{"compound": "clean AlAs(110)", "system": "reaction SiH4(g) → SiH3* + H* (dissociative adsorption; SiH3 goes to the As atom and H to the Al atom) at two bonded surface atoms (bare Al and bare As), 1.36 nm² cell", "method": "RPBE//r2SCAN+rVV10", "remark": "not checked against measurements", "adsorption energy before reaction (negative if bound) [eV]": 0.03, "reaction energy (from the separated reactants to the product) [eV]": -0.11}
{"compound": "crystalline InGaZnO₄ (R3m) containing 7.7×10²⁰ cm⁻³ of substitutional Zr on 6.25% of the Zn positions", "system": "crystal with Ga and Zn in separate layers, periodic array of neutral dopants, at the undoped r2SCAN lattice, site symmetry 3m", "method": "DFT (r2SCAN)", "remark": "not checked against measurements", "mean nearest-neighbor distance of Zr [Å]": 1.990, "shortest nearest-neighbor distance of Zr [Å]": 1.990, "longest nearest-neighbor distance of Zr [Å]": 1.991, "displacement of Zr from the lattice site [Å]": 0.02, "mean nearest-neighbor distance of the replaced atom in the undoped host [Å]": 1.987}
{"compound": "CH₃CH(ads) → CH₃C(ads) + H(ads) on Al-terminated RuAl(100)", "method": "rev-vdW-DF2", "remark": "not checked against measurements", "reaction energy (each species adsorbed separately) [eV]": 0.76}
{"compound": "N_O in amorphous In-Ga-Zn-O (In:Ga:Zn = 3:1:2)", "system": "site-averaged, Fermi level at the conduction band minimum (n-type limit), ½N₂ and ½O₂ references", "method": "DFT (r2SCAN)", "remark": "a learned potential made the glass; not checked against measurements, and a related check on crystals missed; a single hole may be bound too weakly", "formation energy (charge 0) [eV]": 4.61}
{"compound": "bare Pt(111)", "system": "reaction MoO2Br2 → MoO2Br* + Br*, 1.07 nm² cell", "method": "RPBE//r2SCAN+rVV10", "remark": "r2SCAN+rVV10 missed its lab check on barriers; its electronic state is in doubt; the adsorbed molecule has a nearly broken bond", "activation barrier (from the adsorbed state) [eV]": 0.66}
{"compound": "gas-phase reaction MoCpEt(CO)3 + NH3 → MoEt(NH2)(CO)3 + CpH", "method": "PBE0-D3(BJ)", "remark": "not checked against measurements; the saddle lies below the separated products; the barrier from the reactants' complex may be much higher", "activation enthalpy at 298 K (one step, from separated reactants) [kJ/mol]": 174.3, "activation entropy at 298 K and 1 bar (one step, from separated reactants) [J/(mol K)]": -149}
{"compound": "amorphous In-Ga-Zn oxide (In:Ga:Zn = 1:2:1)", "system": "O atom (bonded to 3 In and 1 Ga; 3.24 Å from the defect) at an O vacancy holding two H (charge 0; as two H on metals; the missing O was bonded to 1 Ga and 3 Zn; nearest metals Zn at 1.7 Å, Zn at 1.9 Å, Zn at 1.9 Å, Ga at 2.4 Å and In at 3.5 Å)", "method": "HSE06 on r2SCAN geometries", "remark": "such values missed their lab check; a learned potential made the glass; includes a lasting rearrangement of the glass", "quadrupole coupling C_Q of ¹⁷O [MHz]": -3.25}
{"compound": "single Ir adatom at an Mn-substituted B-type step of Ir(111), with every second edge atom replaced by Mn", "method": "transition-state theory on r2SCAN+rVV10 with PBEsol's prefactor", "remark": "this method missed its lab check on barriers; the adatom is metastable, as it's lower once it enters or rearranges the surface; the added element's arrangement is assumed", "rate per path of hopping on the terrace (25 °C) [s⁻¹]": 2.9e+06, "rate per path of hopping on the terrace (100 °C) [s⁻¹]": 4.6e+07, "rate per path of hopping on the terrace (250 °C) [s⁻¹]": 1e+09, "rate per path of hopping on the terrace (400 °C) [s⁻¹]": 5.9e+09}
{"compound": "gas-phase reaction SiCl3(CH2CH2CH3) + cyclo[NHSiH2NHSiH2] → SiCl2(CH2CH2CH3)(cyclo[NSiH2NHSiH2]) + HCl", "system": "second reactant: a molecular model of a silazane ring of two Si; surface modeled: silicon nitride", "method": "transition-state theory with Eckart tunneling on PW6B95-D3(BJ)//ωB97X-D3(BJ)", "remark": "not checked against measurements; a structure keeps a stray imaginary mode; part of the path wasn't followed, so the barrier may be higher", "log10 of the rate constant in cm³ molecule⁻¹ s⁻¹ (100 °C, high-pressure limit)": -22.7, "log10 of the rate constant in cm³ molecule⁻¹ s⁻¹ (200 °C, high-pressure limit)": -21.3, "log10 of the rate constant in cm³ molecule⁻¹ s⁻¹ (300 °C, high-pressure limit)": -20.4, "log10 of the rate constant in cm³ molecule⁻¹ s⁻¹ (400 °C, high-pressure limit)": -19.7}
{"compound": "amorphous SiO₂ surface bearing 4.1 OH groups per nm²", "system": "reaction O-[C6H12BO2]* + MoO2Cl2 → O-MoOCl2(O[C6H12BO2])* at a full inhibitor layer of pinacolborane (bound by HBpin + H* → BC6H12O2* + H2; 2.8 per nm²), less one molecule per cell,, supercell area 1.45 nm², p_gas = 10 Pa", "method": "transition-state theory on rev-vdW-DF2//r2SCAN+rVV10", "remark": "not checked against measurements; one patch of a glass that a learned potential made; the slab has a lower form; with estimated vibrations", "log10 of the rate constant of the reaction from the adsorbed state in s⁻¹ (400 °C)": 1.1}
{"compound": "bare rutile TiO2(110)", "system": "ordered monolayer of the thiol C8H18S (R-SH → RS* + H*, R = octyl, H* on a surface anion), 3.49 molecules/nm², 2 per cell", "method": "r2SCAN+rVV10 on rev-vdW-DF2 geometries", "remark": "this kind of calculation missed its lab check; sensitive to the slab's thickness; such changes were mostly too negative; protons moved, so the layer isn't quite the equation's product", "change in work function on coating (the step in the vacuum level, with no band bending) [eV]": -1.16}
{"compound": "a-InGaZnO₄ (cooling rate 270 K/ps)", "system": "In atom (bonded to 5 O; to 6 O without the defect; 2.59 Å from the defect) at an O vacancy holding two H (charge +2; as one H on metal and a hydroxyl; the missing O was bonded to 2 In and 2 Ga; nearest metals Ga at 1.8 Å, In at 2.0 Å, Ga at 2.4 Å, In at 2.6 Å and In at 3.7 Å)", "method": "DFT (r2SCAN)", "remark": "such values missed their lab check, which had only other elements; a learned potential made the glass", "quadrupole coupling C_Q of ¹¹⁵In [MHz]": -140, "field-gradient asymmetry η": 0.11}
{"compound": "N_O in amorphous In-Ga-Zn-O (In:Ga:Zn = 2:3:1)", "system": "charge -1, as a nitride ion, with N bonded to Ga at 1.93 Å, Ga at 1.98 Å, In at 2.10 Å, In at 2.19 Å", "method": "DFT (r2SCAN)", "remark": "a learned potential made the glass", "highest harmonic wavenumber of the defect's atoms, with the host held [cm-1]": 661, "Bader charge of that N [e]": -1.61}
{"compound": "initially bare bixbyite Y₂O₃(111) surface at an adsorbed HF coverage of 0.5 nm⁻²", "system": "surface unit cell of 1.94 nm²", "method": "r2SCAN+rVV10", "mean Bader charge (added H bonded to 1 O) [e]": 0.57, "mean H-O bond length (added H bonded to 1 O) [Å]": 0.962}
{"compound": "interstitial H in amorphous In-Ga-O with an In/Ga atomic ratio of 1/5", "system": "hydroxyl form, q = -1, O bound to Ga/In at 1.95/2.20 Å, next-closest O to H 2.23 Å away", "method": "DFT (r2SCAN)", "remark": "a learned potential made the glass; this method's wavenumbers just missed their lab check", "harmonic O-H stretch wavenumber [cm-1]": 3661, "O-H bond length [Å]": 0.969, "Bader charge of H [e]": 0.59}
{"compound": "wet-etch step in which aqueous HF₂⁻ breaks the Si-O bond of the SiO₂ cluster model Si(OH)₃-OSiF₃", "system": "3 additional explicit H₂O, etchant at 1 mol L⁻¹, associative reaction path", "method": "r2SCAN-D4/SMD//B3LYP-D4", "remark": "this method missed its lab check", "Gibbs energy barrier at 25 °C (largest rise from the reactants or any minimum reached first) [kJ/mol]": 26.5, "log10 of the Eyring rate per bond in s⁻¹ (25 °C, 1 mol/L of etchant)": 8.1}
{"compound": "gallium zinc oxide (amorphous, 2 Ga per 1 Zn)", "system": "O atom (bonded to 2 Ga and 1 Zn; 2.89 Å from the defect) at an O vacancy (charge 0; the missing O was bonded to 1 Ga and 2 Zn; nearest metals Zn at 1.3 Å, Ga at 1.8 Å, Zn at 2.8 Å, Ga at 3.0 Å and Zn at 3.1 Å)", "method": "HSE06 on r2SCAN geometries", "remark": "such values missed their lab check; a learned potential made the glass; includes a lasting rearrangement of the glass", "quadrupole coupling C_Q of ¹⁷O [MHz]": 5.65}
{"compound": "a-Si₂N₂O", "system": "one H2O molecule, static structure, most stable location in one simulation box, center-to-nearest-atom distance in undisturbed glass: 2.23 Å, shortest contact: H···N 1.69 Å", "method": "r2SCAN+rVV10", "remark": "a learned potential made the glass; for the intact gas, which may also react with the glass", "Bader charge of the molecule [e]": -0.06, "longest bond length in the molecule [Å]": 1.006, "largest displacement of an atom of the glass [Å]": 0.22, "strain energy of the glass [eV]": 0.69}
{"compound": "cyclo[CH(SiCl2)CHCHCHCH] adsorbed on Si-terminated Mo3Si(110)", "method": "RPBE//rev-vdW-DF2", "remark": "the same calculation in rev-vdW-DF2 missed its lab check", "formation energy (against HCl(g), SiH4(g), CH4(g) and H2(g)) [eV]": 4.74}
{"compound": "amorphous indium gallium zinc oxide with an atomic ratio of In:Ga:Zn = 2:1:3", "system": "O atom (neighbours Zn at 1.94 Å (which has 4 O), Zn at 2.03 Å (4 O), In at 2.10 Å (6 O), Zn at 2.13 Å (4 O)), defect-free, melt-quenched sample 2", "method": "HSE06 ΔSCF on r2SCAN geometries", "remark": "not checked against measurements; a learned potential made the glass", "core-level O 1s binding-energy shift (relative to its element's mean in the defect-free film) [eV]": 0.03}
{"compound": "dissociative attachment process e + PtCl₂(CO) → Cl⁻ + PtCl(CO) in the gas phase", "method": "PBE0-D3(BJ)//ωB97X-D3(BJ)", "remark": "not checked against measurements", "thermochemical threshold energy at 0 K [eV]": -0.97}
{"compound": "gaseous Ru(allyl)Br(CO)3", "system": "name: (allyl)bromotricarbonylruthenium", "method": "B2GP-PLYP-D3(BJ)//ωB97X-D3(BJ)", "remark": "not checked against measurements", "vertical ionization energy [eV]": 8.88, "adiabatic ionization energy [eV]": 8.47, "adiabatic electron affinity (the anion is rearranged) [eV]": 1.23, "anion vertical detachment energy (the anion is rearranged) [eV]": 2.75}
{"compound": "near-interface oxygen vacancy in a-HfO₂/a-InGa₃Zn₂O₈", "system": "d_int = 0.7 Å (in a-InGa₃Zn₂O₈, from interface #1)", "method": "HISS", "remark": "one site in one model; a metastable level in HSE06; the glass itself may hold the carrier; includes a wider rearrangement of the stack; the same calculation in HSE06 missed its lab check", "transition level above valence band of amorphous InGa3Zn2O8 (+1/0) [eV]": 2.91}
{"compound": "Cu₂CaGe₂", "space_group": "#139", "system": "structure optimized with r2SCAN", "method": "r2SCAN + spin-orbit coupling + Boltzmann transport with a constant mean free path", "remark": "the same calculation in r2SCAN missed its lab check", "apparent carrier density from the size of the mean Hall coefficient at 295 K [×10²² cm⁻³]": 6.25, "Hall mobility at 295 K per nm of mean free path [cm²/(V s)]": 0.798}